First-principles data

r²SCAN+rVV10+SOC gives Pb replacing Si (4-fold site) in tetragonal Sr₂MgPd₄Si₃ (space group P4̄m2) (1 out of 12) a substitution energy of 0.12 eV.
DFT (r2SCAN) gives SrRuPb2O6 (space group P21/c) a lattice constant a of 5.614 Å, a lattice constant b of 6.279 Å, a lattice constant c of 9.985 Å, a density of 7.903 g/cm³, a mean distance to the nearest neighbour of 2.081 Å and a β of the conventional cell of 123.4 °.
DFT (LDA) gives an ultrathin sheet of trigonal Zr₃S₅Te (space group P31m) (1-layer) (remark: doubtful: it includes the strain energy of another functional's geometry) an energy of formation of -1.50 eV per atom.
DFT (LDA) gives the (010) face of orthorhombic CaMgAuIn (space group Cmc2₁) (t_film = 10.4 Å) (remark: doubtful: it includes the strain energy of another functional's geometry) a surface energy of 0.97 J/m².
DFT (PBEsol) gives monoclinic Pt₂Pd₈Sn (space group C2/m) a bulk modulus of 211 GPa.
DFT (r2SCAN) predicts that B replacing Si (site 2 of 4) in tetragonal CSi₇ (space group P4̄m2) (1 out of 28) has a density of states within about 0.4 eV of the Fermi level of 0.119 states/eV per atom.
DFT (r2SCAN) gives the (001) face of tetragonal Fe₂Al (space group I4₁/amd) (t_film = 5.6 Å) a density of states within about 0.2 eV of the Fermi level of 0.542 states/eV per atom, a spin polarisation near the Fermi level of -12.83 % and a largest spin moment on one atom of 2.791 μB.
DFT (LDA) predicts that the (001) face of triclinic Sn₂HgBi₂ (space group P1̄) (t_film = 23.0 Å) (remark: doubtful) has a density of states within about 0.2 eV of the Fermi level of 0.495 states/eV per atom.